formula, case, functional, remark, result
amorphous Ga-Zn mixed oxide with a molar Ga-to-Zn ratio of 1:2, "Zn atom (bonded to 4 O; 3.78 Å from the defect) at an O vacancy (charge 0; the missing O was bonded to 4 Zn; nearest metals Zn at 1.7 Å, Zn at 1.8 Å, Zn at 2.0 Å, Zn at 3.1 Å and Zn at 3.3 Å)", DFT-r2SCAN, such values missed their lab check; a learned potential made the glass, ⁶⁷Zn quadrupole coupling constant (C_Q) 19.7 MHz; η (EFG) 0.66
"amorphous mixed oxide of indium, gallium and zinc in the atomic proportions 1:1:2", "Zn atom (bonded to 4 O at 1.90 to 2.20 Å), pristine, quenched model 8", DFT-r2SCAN, "such values missed their lab check; a learned potential made the glass; the sign means little, as η is near 1", ⁶⁷Zn quadrupole coupling constant (C_Q) 28.4 MHz; η (EFG) 0.94
amorphous In-Zn oxide (In:Zn = 1:2), "Zn atom (bonded to 4 O; 3.62 Å from the defect) (the lower in coupling of 2 such) at interstitial H (charge -1; as H on metal; nearest metals Zn at 1.7 Å, Zn at 1.7 Å, Zn at 2.6 Å, Zn at 2.7 Å and Zn at 2.9 Å)", LAK on r²SCAN geometries, such values missed their lab check; a learned potential made the glass; usually not the lowest form at this charge; includes a lasting rearrangement of the glass, ⁶⁷Zn quadrupole coupling constant (C_Q) -11.4 MHz
amorphous In-Ga-Zn oxide (In:Ga:Zn = 2:1:3), "Zn atom (bonded to 3 O at 1.86 to 2.01 Å), defect-free, quenched sample 3", DFT-r2SCAN, such values missed their lab check; a learned potential made the glass, ⁶⁷Zn quadrupole coupling constant (C_Q) 46.0 MHz; η (EFG) 0.78
amorphous Ga-Zn oxide (Ga:Zn = 1:5), "Zn atom (bonded to 4 O; 3.92 Å from the defect) at interstitial H (charge +1; as a hydroxyl; nearest metals Zn at 2.4 Å, Zn at 2.4 Å, Zn at 2.5 Å, Zn at 2.6 Å and Zn at 2.8 Å)", DFT-r2SCAN, "such values missed their lab check; a learned potential made the glass; includes a lasting rearrangement of the glass; the sign means little, as η is near 1", ⁶⁷Zn quadrupole coupling constant (C_Q) 17.9 MHz; η (EFG) 0.97
amorphous In-Zn mixed oxide with a molar In-to-Zn ratio of 1:5, "Zn atom (bonded to 4 O; 3.64 Å from the defect) at an O vacancy (charge 0; the missing O was bonded to 4 Zn; nearest metals Zn at 1.6 Å, Zn at 1.7 Å, Zn at 1.8 Å, Zn at 2.5 Å and In at 3.0 Å)", LAK on r²SCAN geometries, "such values missed their lab check; a learned potential made the glass; it may ionize in a larger cell; the sign means little, as η is near 1", ⁶⁷Zn quadrupole coupling constant (C_Q) -37.0 MHz
glassy InGaZnO4, "Zn atom (bonded to 5 O; to 4 O without the defect; 3.82 Å from the defect) at an O vacancy holding one H (charge -1; as H on metal; the missing O was bonded to 2 In and 2 Zn; nearest metals Zn at 1.8 Å, Zn at 2.0 Å, In at 2.1 Å, In at 2.6 Å and Zn at 3.8 Å)", DFT-r2SCAN, "such values missed their lab check; a learned potential made the glass; it may ionize in a larger cell; metals trap two of the electrons, and in HSE06 such forms are almost never as stable as charge +1", ⁶⁷Zn quadrupole coupling constant (C_Q) -13.8 MHz; η (EFG) 0.42
"amorphous mixed oxide of indium, gallium and zinc in the atomic proportions 1:3:2", "Zn atom (with a share of the trapped electrons; neighbours O at 1.97, 1.98 and 2.19 Å; nearest metal In at 2.62 Å; 2.77 Å from the defect) at interstitial H (charge -1; as a hydroxyl; nearest metals Zn at 2.4 Å, Ga at 2.4 Å, In at 2.7 Å, Zn at 2.8 Å and Zn at 2.8 Å)", LAK on r²SCAN geometries, "such values missed their lab check; a learned potential made the glass; metals trap two of the electrons, and in HSE06 such forms are almost never as stable as charge +1", ⁶⁷Zn quadrupole coupling constant (C_Q) 26.1 MHz; η (EFG) 0.26
amorphous In-Ga-Zn oxide (In:Ga:Zn = 3:2:1), "Zn atom (bonded to 4 O; 2.57 Å from the defect) at an O vacancy (charge +2; the missing O was bonded to 1 In, 1 Ga and 1 Zn; nearest metals Ga at 2.2 Å, In at 2.5 Å, Zn at 2.6 Å, In at 3.1 Å and Ga at 3.5 Å)", HSE06 on r²SCAN geometries, "such values missed their lab check; a learned potential made the glass; the sign means little, as η is near 1", ⁶⁷Zn quadrupole coupling constant (C_Q) -24.7 MHz
amorphous In-Zn oxide (In:Zn = 1:3), "Zn atom (bonded to 4 O; 2.38 Å from the defect) at interstitial H (charge +1; as a hydroxyl; nearest metals Zn at 2.4 Å, Zn at 2.5 Å, In at 2.6 Å, In at 2.7 Å and In at 2.7 Å)", HSE06 on r²SCAN geometries, such values missed their lab check; a learned potential made the glass, ⁶⁷Zn quadrupole coupling constant (C_Q) 27.4 MHz
"amorphous mixed oxide of indium, gallium and zinc in the atomic proportions 1:3:6", "Zn atom (neighbours O at 1.83, 1.89 and 1.99 Å; nearest metal Zn at 2.82 Å; 2.47 Å from the defect) at an O vacancy (charge +2; the missing O was bonded to 1 Ga and 3 Zn; nearest metals Zn at 2.0 Å, Zn at 2.5 Å, Zn at 2.8 Å, Zn at 2.8 Å and Ga at 3.0 Å)", HSE06 on r²SCAN geometries, such values missed their lab check; a learned potential made the glass; includes a lasting rearrangement of the glass, ⁶⁷Zn quadrupole coupling constant (C_Q) 50.0 MHz; η (EFG) 0.75
amorphous In-Zn mixed oxide with a molar In-to-Zn ratio of 5:1, "Zn atom (bonded to 5 O; 3.95 Å from the defect) at interstitial H (charge -1; as a hydroxyl; nearest metals Zn at 2.5 Å, Zn at 2.7 Å, In at 2.8 Å, In at 2.8 Å and In at 2.9 Å)", LAK on r²SCAN geometries, "such values missed their lab check; a learned potential made the glass; it may ionize in a larger cell; metals trap two of the electrons, and in HSE06 such forms are almost never as stable as charge +1", ⁶⁷Zn quadrupole coupling constant (C_Q) 11.6 MHz